First-principles data

When MgCo3Sn4O12 (space group Im-3) is calculated with PBE+U, the net magnetic moment μ is 0.15 μB per atom.

When InMnO3 (space group P6_3/mmc) is calculated with GGA-PBEsol (remark: not the ground state), the net magnetic moment μ is 0.74 μB per atom.